DFT results

The nitrogen-aluminum pair (N_O–Al_Hf) in monoclinic HfO2 [P2_1/c] (charge +3, spin 1/2, on the O site with 3 Hf at a mean 2.08 Å, about C1 symmetry, nucleus: O with 1 N at 1.35 Å and 2 Hf at 2.16 to 2.29 Å, 1.35 Å from the atom with the most spin) was studied in HSE06, where its principal component of A(¹⁷O) with the smallest absolute value equals 8.27 MHz, its ¹⁷O HFC principal value Aii (second largest in magnitude) equals 10.6 MHz, its largest-magnitude principal value of the ¹⁷O hyperfine tensor equals -52.2 MHz and its core-polarization contribution to the ¹⁷O isotropic hyperfine coupling constant equals 14.3 MHz.
The vacancy-vacancy pair (V_O–V_O) in alpha-Al2O3 (charge -1, spin 1/2, about Ci symmetry, nucleus: O with 4 Al at 1.86 to 1.96 Å, 3.84 Å from the atom with the most spin, mean of 2 alike) was studied in HSE06, where its principal component of A(¹⁷O) with the smallest absolute value equals -13.7 MHz, its ¹⁷O HFC principal value Aii (second largest in magnitude) equals -13.7 MHz, its largest-magnitude principal value of the ¹⁷O hyperfine tensor equals -17.3 MHz and its core-polarization contribution to the ¹⁷O isotropic hyperfine coupling constant equals 0.57 MHz.
The vacancy-vacancy pair (V_O–V_O) in quartz (SiO2) [P3_221] (charge -1, spin 1/2, about C2 symmetry, nucleus: O with 2 Si at 1.61 Å, 3.67 Å from the atom with the most spin, mean of 2 alike) was studied in HSE06, where its principal component of A(¹⁷O) with the smallest absolute value equals -5.37 MHz, its ¹⁷O HFC principal value Aii (second largest in magnitude) equals -5.44 MHz, its largest-magnitude principal value of the ¹⁷O hyperfine tensor equals -7.44 MHz and its core-polarization contribution to the ¹⁷O isotropic hyperfine coupling constant equals 0.31 MHz.